When Fe₇Ni intermetallic (space group Im3̄m, no. 229) is calculated with DFT (r2SCAN), the DOS within ~0.2 eV of E_F is 0.398 states/eV per atom, the spin polarization near E_F is -30.52 % and the highest spin magnetic moment among all atomic sites is 2.869 Bohr magnetons.